HSE06 on r2SCAN geometries run on ZnSe in F-43m, Fe on Zn's site at the Se core of the 30° Shockley partial, Burgers vector 1/6⟨112⟩, line along ⟨110⟩, glide plane (111), lowest core structure found, one defect per 16.0 Å of line (remark: the same calculation in r2SCAN missed its lab check in Si) finished: binding energy to the dislocation (positive if they attract, Fermi level 1.03 eV above the valence band) = 0.14 eV, binding energy to the dislocation (positive if they attract, Fermi level 2.31 eV above the valence band) = 0.14 eV
r2SCAN+rVV10 run on Br/4H-SiC(11-20) at 3.7 Br per nm², starting from the bare surface, 1.07 nm² surface cell finished: mean Bader charge before the modification (surface Si bonded to 1 Br of the added atoms) = 2.76 e, mean Bader charge after the modification (surface Si bonded to 1 Br of the added atoms) = 2.89 e, mean length of the intact back bonds to C before the modification (surface Si bonded to 1 Br of the added atoms) = 1.796 Å, mean length of the intact back bonds to C after the modification (surface Si bonded to 1 Br of the added atoms) = 1.849 Å
r²SCAN run on Sn at the coincidence-site interface formed by joining Mo(110) to Ru(0001), one impurity atom per 1.05 nm², near-coincidence match of 15:16 surface cells, in-plane rotation 24.7°, misfit accommodated by straining the ruthenium 3% and 0.9% (remark: this method missed its lab check; an idealized interface, with no sites tried inside the Ru) finished: Rice-Wang change in the work of separation per solute atom (negative if embrittling) (solute on the Ru fracture surface) = -1.42 eV, change in the work of separation per area (solute on the Ru fracture surface) = -0.22 J/m²
DD-PBE0 on HSE06 geometries run on α-quartz SiO2, As_Si-Zr_Si, charge 0, spin 1/2, about C1 symmetry, nucleus: O with 2 Si at 1.62 to 1.63 Å, 4.22 Å from the atom with the most spin (remark: this charge is never the stable one) finished: isotropic ¹⁷O hyperfine coupling a = -3.98 MHz, axial ¹⁷O hyperfine coupling b (A∥ = a + 2b) = -2.39 MHz, quadrupole coupling eQVzz/h of ¹⁷O = -5.23 MHz, net spin on the atom (in its Voronoi cell) = 0.012 electrons